Simulation summary

When Hf₃PdCoSi₄ (space group Cm) is calculated with r2SCAN, the electronic DOS in a window of about ±0.2 eV centered on the Fermi energy is 0.458 states/eV per atom.